When an H atom (neighbours Zn at 1.68 Å (which has 4 O), Zn at 1.70 Å (4 O); nearest O at 2.40 and 2.42 Å) at interstitial H (charge 0; as H on metal; nearest metals Zn at 1.7 Å, Zn at 1.7 Å, Zn at 2.6 Å, Zn at 2.7 Å and Zn at 3.0 Å) in a-InGaZnO<sub>4</sub> obtained at a quenching rate of 270 K ps⁻¹ is calculated with LAK on r2SCAN geometries (remark: a learned potential made the glass; this form is never the stable one in HSE06), the net s spin on the atom (in its PAW sphere) is 0.133 electrons.